According to r2SCAN + T-matrix and Boltzmann transport, interstitial Na in diamond cubic Si [Fd-3m] (charge +1, no free-carrier scattering) (remark: this method missed its lab check on dopants that give free carriers) has a threshold defect concentration (lowering the lattice thermal conductivity at 300 K by 10%) of 1.7e+19 cm⁻³ and a threshold defect concentration (lowering the lattice thermal conductivity at 300 K by 50%) of 3.2e+20 cm⁻³.

According to HSE06 (partly with r2SCAN force constants) + T-matrix and Boltzmann transport, cobalt on the gallium site (CoGa) in zinc-blende GaAs [#216] (-1 charge state with 3 unpaired e⁻, excluding scattering by free carriers) (remark: the same calculation in r2SCAN missed its lab check on dopants that give free carriers; the defect's scattering is probably a little low; leaves out scattering by the defect's spin or reorientation; the change in the bonds probably reaches beyond the atoms calculated) has a threshold defect concentration (lowering the lattice thermal conductivity at 300 K by 10%) of 7.8e+19 cm⁻³.

According to HSE06 (partly with r2SCAN force constants) + T-matrix and Boltzmann transport, carbon on the indium site (CIn) in zinc-blende InP [#216] (q = +1, without phonon-carrier scattering) (remark: the same calculation in r2SCAN missed its lab check on dopants that give free carriers; the defect's scattering is probably a little low) has a threshold defect concentration (lowering the lattice thermal conductivity at 300 K by 10%) of 3.5e+18 cm⁻³ and a threshold defect concentration (lowering the lattice thermal conductivity at 300 K by 50%) of 4.9e+19 cm⁻³.

According to HSE06 (partly with r2SCAN force constants) + T-matrix and Boltzmann transport, an interstitial boron atom (B_i) in zinc-blende AlAs [#216] (q = +1, without phonon-carrier scattering) (remark: the same calculation in r2SCAN missed its lab check on dopants that give free carriers; the defect's scattering is probably a little low; from a small supercell, whose images affect the defect strongly) has a threshold defect concentration (lowering the lattice thermal conductivity at 300 K by 10%) of 2e+18 cm⁻³ and a threshold defect concentration (lowering the lattice thermal conductivity at 300 K by 50%) of 3.3e+19 cm⁻³.

At the r2SCAN + T-matrix and Boltzmann transport level, phosphorus on the oxygen site (PO) in MgO [#225] (q = -1, without phonon-carrier scattering) (remark: this method missed its lab check on dopants that give free carriers; the defect's scattering is probably a little low) shows a threshold defect concentration (lowering the lattice thermal conductivity at 300 K by 10%) of 2.1e+19 cm⁻³ and a threshold defect concentration (lowering the lattice thermal conductivity at 300 K by 50%) of 3.9e+20 cm⁻³.

At the r2SCAN + T-matrix and Boltzmann transport level, N on O's site in beta-Ga2O3 [C2/m] (threefold (two tetrahedral Ga neighbors) O site, charge -1, no free-carrier scattering, averaged over directions) (remark: this method missed its lab check on dopants that give free carriers; the defect's scattering is probably a little low) shows a threshold defect concentration (lowering the lattice thermal conductivity at 300 K by 10%) of 3.5e+20 cm⁻³.

According to PBEsol (partly with r2SCAN force constants) + T-matrix and Boltzmann transport, substitutional silicon (SiGe) in diamond-cubic Ge [#227] (neutral charge state) (remark: the same calculation in r2SCAN missed its lab check; the host's gap nearly or wholly closes in this functional) has a threshold defect concentration (lowering the lattice thermal conductivity at 300 K by 10%) of 1e+20 cm⁻³.

At the r2SCAN + T-matrix and Boltzmann transport level, Pd on Si's site in zinc-blende GeSi [F-43m] (ordered model, neutral) (remark: this method missed its lab check; may not be converged in the phonon mesh; rough, as its electronic state depends on the k-points; the real, disordered material conducts heat much less well; rough, as an atom is too loosely held to be harmonic) shows a threshold defect concentration (lowering the lattice thermal conductivity at 300 K by 10%) of 3.9e+17 cm⁻³ and a threshold defect concentration (lowering the lattice thermal conductivity at 300 K by 50%) of 8.9e+18 cm⁻³.

At the HSE06 (partly with r2SCAN force constants) + T-matrix and Boltzmann transport level, interstitial As in bixbyite In2O3 [Ia-3] (charge +3, no free-carrier scattering) (remark: the same calculation in r2SCAN missed its lab check on dopants that give free carriers; the defect's scattering is probably a little low; rough, as an atom is too loosely held to be harmonic) shows a threshold defect concentration (lowering the lattice thermal conductivity at 300 K by 10%) of 3e+18 cm⁻³ and a threshold defect concentration (lowering the lattice thermal conductivity at 300 K by 50%) of 5.8e+19 cm⁻³.

According to HSE06 (partly with r2SCAN force constants) + T-matrix and Boltzmann transport, a vacancy on O's site in ZnInGaO4 [R3m] (ordered model, (3 Ga + 1 Zn)-coordinated O site, charge +2, no free-carrier scattering, averaged over directions) (remark: the same calculation in r2SCAN missed its lab check on dopants that give free carriers; the defect's scattering is probably a little low; the change in the bonds probably reaches beyond the atoms calculated; the real, disordered material conducts heat much less well; a lower structure may have been missed; this charge state may not be the stable one) has a threshold defect concentration (lowering the lattice thermal conductivity at 300 K by 10%) of 4e+19 cm⁻³ and a threshold defect concentration (lowering the lattice thermal conductivity at 300 K by 50%) of 7e+20 cm⁻³.

According to PBEsol (partly with r2SCAN force constants) + T-matrix and Boltzmann transport, an interstitial magnesium atom (Mg_i) in diamond (C) (neutral charge state) (remark: the same calculation in r2SCAN missed its lab check; from a small supercell, whose images affect the defect strongly) has a threshold defect concentration (lowering the lattice thermal conductivity at 300 K by 10%) of 1.1e+18 cm⁻³ and a threshold defect concentration (lowering the lattice thermal conductivity at 300 K by 50%) of 1.3e+19 cm⁻³.

According to PBEsol (partly with r2SCAN force constants) + T-matrix and Boltzmann transport, titanium on the zinc site (TiZn) in wurtzite ZnO (+2 charge state, excluding phonon scattering by free carriers, isotropic average) (remark: the same calculation in r2SCAN missed its lab check on dopants that give free carriers; the defect's scattering is probably a little low) has a threshold defect concentration (lowering the lattice thermal conductivity at 300 K by 10%) of 3.3e+19 cm⁻³ and a threshold defect concentration (lowering the lattice thermal conductivity at 300 K by 50%) of 4.8e+20 cm⁻³.

According to PBEsol (partly with r2SCAN force constants) + T-matrix and Boltzmann transport, an interstitial zinc atom (Zn_i) in β-Si3N4 (+2 charge state, excluding phonon scattering by free carriers, isotropic average) (remark: the same calculation in r2SCAN missed its lab check on dopants that give free carriers; the defect's scattering is probably a little low; this method makes the pure crystal's conductivity far too high; a defect's relative effect may be much too large; rough, as an atom is too loosely held to be harmonic) has a threshold defect concentration (lowering the lattice thermal conductivity at 300 K by 10%) of 1.3e+19 cm⁻³ and a threshold defect concentration (lowering the lattice thermal conductivity at 300 K by 50%) of 2.2e+20 cm⁻³.

At the PBEsol (partly with r2SCAN force constants) + T-matrix and Boltzmann transport level, hafnium on the carbon site (HfC) in 4H-SiC (4H phase, off-center Hf_C(h) in the +2 charge state, akin to a vacancy-interstitial complex, without electron-phonon scattering, orientationally averaged) (remark: the same calculation in r2SCAN missed its lab check on dopants that give free carriers; the defect's scattering is probably a little low; from a small supercell, whose images affect the defect strongly) shows a threshold defect concentration (lowering the lattice thermal conductivity at 300 K by 10%) of 6.1e+17 cm⁻³ and a threshold defect concentration (lowering the lattice thermal conductivity at 300 K by 50%) of 1.3e+19 cm⁻³.

At the HSE06 (partly with r2SCAN force constants) + T-matrix and Boltzmann transport level, hydrogen on the phosphorus site (HP) in zinc-blende AlP (neutral charge state, relaxed off-site H, interstitial-vacancy-like configuration) (remark: the same calculation in r2SCAN missed its lab check) shows a threshold defect concentration (lowering the lattice thermal conductivity at 300 K by 10%) of 4e+18 cm⁻³ and a threshold defect concentration (lowering the lattice thermal conductivity at 300 K by 50%) of 5.3e+19 cm⁻³.

According to HSE06 (partly with r2SCAN force constants) + T-matrix and Boltzmann transport, a Cu-on-B substitution in zinc-blende boron nitride (q = -2, no scattering by free electrons or holes) (remark: the same calculation in r2SCAN missed its lab check on dopants that give free carriers; the defect's scattering is probably a little low; from a small supercell, whose images affect the defect strongly) has a threshold defect concentration (lowering the lattice thermal conductivity at 300 K by 10%) of 3.3e+18 cm⁻³ and a threshold defect concentration (lowering the lattice thermal conductivity at 300 K by 50%) of 5.8e+19 cm⁻³.